* Sc2RhBr2 (space group P-3m1, trigonal): r2SCAN+rVV10 solar absorption efficiency of a flat surface 63 %, plasmonic figure of merit −ε′/ε″ at 633 nm 0.00, R(633 nm) 28 %, reflectivity difference ΔR between polarisations at λ = 633 nm 12 points
* YPt (space group Pm-3m, cubic): r2SCAN solar absorption efficiency of a flat surface 38 %, plasmonic figure of merit −ε′/ε″ at 633 nm 0.31, R(633 nm) 52 %, daylight transmittance at a film thickness of 10 nm 42 %
* B20 NiSi (space group P2_13, cubic): r2SCAN solar absorption efficiency of a flat surface 41 %, plasmonic figure of merit −ε′/ε″ at 633 nm 0.21, R(633 nm) 60 %, daylight transmittance at a film thickness of 10 nm 23 %, reflectivity difference ΔR between polarisations at λ = 633 nm 0 points, second-highest principal plasma energy divided by the highest 1
* SrPdGe3 (space group I4mm, tetragonal): r2SCAN solar absorption efficiency of a flat surface 41 %, plasmonic figure of merit −ε′/ε″ at 532 nm 0.00, R(532 nm) 47 %, daylight transmittance at a film thickness of 10 nm 31 %, reflectivity difference ΔR between polarisations at λ = 532 nm 4 points
* Zr3P2Te (space group R-3m): r2SCAN solar absorption efficiency of a flat surface 45 %, plasmonic figure of merit −ε′/ε″ at 633 nm 0.06, R(633 nm) 55 %, reflectivity difference ΔR between polarisations at λ = 633 nm 5 points, second-highest principal plasma energy divided by the highest 1
* BiPtTe (space group P2_13, cubic): r2SCAN+rVV10 solar absorption efficiency of a flat surface 45 %, plasmonic figure of merit −ε′/ε″ at 250 nm 0.44, second-highest principal plasma energy divided by the highest 1
* ScCo (space group Pm-3m, cubic): r2SCAN solar absorption efficiency of a flat surface 48 %, plasmonic figure of merit −ε′/ε″ at 633 nm 0.00, R(633 nm) 49 %, daylight transmittance at a film thickness of 10 nm 24 %, reflectivity difference ΔR between polarisations at λ = 633 nm 1 points, second-highest principal plasma energy divided by the highest 1
* ThIr3B2 (space group P6/mmm): r2SCAN solar absorption efficiency of a flat surface 43 %, plasmonic figure of merit −ε′/ε″ at 633 nm 0.00, R(633 nm) 57 %, daylight transmittance at a film thickness of 10 nm 25 %, reflectivity difference ΔR between polarisations at λ = 633 nm 28 points, average interband ε_2 from 800 to 2500 nm 23.9
* Ba2Pd4Sb2Te (space group P-3m1, trigonal): r2SCAN solar absorption efficiency of a flat surface 52 %, plasmonic figure of merit −ε′/ε″ at 633 nm 0.00, R(633 nm) 43 %, daylight transmittance at a film thickness of 10 nm 48 %, reflectivity difference ΔR between polarisations at λ = 633 nm 4 points, average interband ε_2 from 800 to 2500 nm 17.2
* Lu2PtSi (space group Fm-3m, cubic): r2SCAN solar absorption efficiency of a flat surface 42 %, plasmonic figure of merit −ε′/ε″ at 633 nm 0.25, R(633 nm) 51 %, daylight transmittance at a film thickness of 10 nm 37 %, reflectivity difference ΔR between polarisations at λ = 633 nm 0 points, second-highest principal plasma energy divided by the highest 1
* CaPtB (space group P-6m2, hexagonal): r2SCAN solar absorption efficiency of a flat surface 39 %, plasmonic figure of merit −ε′/ε″ at 633 nm 0.17, R(633 nm) 46 %, daylight transmittance at a film thickness of 10 nm 36 %, reflectivity difference ΔR between polarisations at λ = 633 nm 36 points, second-highest principal plasma energy divided by the highest 1
* BaIn2 (space group Imma, orthorhombic): r2SCAN solar absorption efficiency of a flat surface 42 %, plasmonic figure of merit −ε′/ε″ at 633 nm 0.00, R(633 nm) 59 %, daylight transmittance at a film thickness of 10 nm 16 %, reflectivity difference ΔR between polarisations at λ = 633 nm 2 points
* SrAl4 (space group I4/mmm, tetragonal): r2SCAN solar absorption efficiency of a flat surface 40 %, plasmonic figure of merit −ε′/ε″ at 300 nm 1.43, R(300 nm) 72 %, daylight transmittance at a film thickness of 10 nm 13 %, reflectivity difference ΔR between polarisations at λ = 300 nm 4 points, second-highest principal plasma energy divided by the highest 1
* Ta2NbAlB8 (space group P6/mmm): r2SCAN solar absorption efficiency of a flat surface 36 %, plasmonic figure of merit −ε′/ε″ at 532 nm 0.14, R(532 nm) 54 %, daylight transmittance at a film thickness of 10 nm 24 %
* LuPt2 (space group Fd-3m, cubic): r2SCAN solar absorption efficiency of a flat surface 42 %, plasmonic figure of merit −ε′/ε″ at 633 nm 0.00, R(633 nm) 47 %, daylight transmittance at a film thickness of 10 nm 12 %, reflectivity difference ΔR between polarisations at λ = 633 nm 0 points, second-highest principal plasma energy divided by the highest 1
* LiCu2P2 (space group I4/mmm, tetragonal), wavelength: 633, thickness: 10: PBE solar absorption efficiency of a flat surface 55 %, daylight transmittance at a film thickness of 10 nm 30 %, width of the energy window where the principal components of Re ε differ in sign 0.00 eV, reflectivity difference ΔR between polarisations at λ = 633 nm 20 points
* CaAu (space group Cmcm, orthorhombic): r2SCAN+rVV10 solar absorption efficiency of a flat surface 39 %, plasmonic figure of merit −ε′/ε″ at 633 nm 0.83, R(633 nm) 62 %
* Ti2O3 (space group Cmcm, orthorhombic), wavelength: 633, thickness: 10: r2SCAN+rVV10 solar absorption efficiency of a flat surface 59 %, daylight transmittance at a film thickness of 10 nm 48 %, width of the energy window where the principal components of Re ε differ in sign 0.00 eV, reflectivity difference ΔR between polarisations at λ = 633 nm 24 points
* Pd3ZnIn2 (space group P-3m1): r2SCAN solar absorption efficiency of a flat surface 25 %, plasmonic figure of merit −ε′/ε″ at 633 nm 2.81, R(633 nm) 80 %, daylight transmittance at a film thickness of 10 nm 66 %, reflectivity difference ΔR between polarisations at λ = 633 nm 1 points, second-highest principal plasma energy divided by the highest 0.99
* Nb4Mo11 (space group I4/m, tetragonal): r2SCAN solar absorption efficiency of a flat surface 33 %, plasmonic figure of merit −ε′/ε″ at 633 nm 0.06, R(633 nm) 59 %, daylight transmittance at a film thickness of 10 nm 15 %, reflectivity difference ΔR between polarisations at λ = 633 nm 1 points, second-highest principal plasma energy divided by the highest 1
* ScCuSi (space group P-62m): r2SCAN solar absorption efficiency of a flat surface 49 %, plasmonic figure of merit −ε′/ε″ at 633 nm 0.00, R(633 nm) 49 %, reflectivity difference ΔR between polarisations at λ = 633 nm 0 points, second-highest principal plasma energy divided by the highest 0.64
* PtAlP (space group F-43m): r2SCAN solar absorption efficiency of a flat surface 56 %, plasmonic figure of merit −ε′/ε″ at 532 nm 0.00, R(532 nm) 34 %, daylight transmittance at a film thickness of 10 nm 44 %
* KCo2Se2 (space group I4/mmm): r2SCAN+rVV10 solar absorption efficiency of a flat surface 73 %, plasmonic figure of merit −ε′/ε″ at 633 nm 0.00, R(633 nm) 29 %, daylight transmittance at a film thickness of 10 nm 53 %, reflectivity difference ΔR between polarisations at λ = 633 nm 9 points
* CaPd2Cd2 (space group I4/mmm, tetragonal): r2SCAN solar absorption efficiency of a flat surface 30 %, plasmonic figure of merit −ε′/ε″ at 633 nm 0.99, R(633 nm) 69 %, daylight transmittance at a film thickness of 10 nm 38 %, reflectivity difference ΔR between polarisations at λ = 633 nm 0 points, second-highest principal plasma energy divided by the highest 1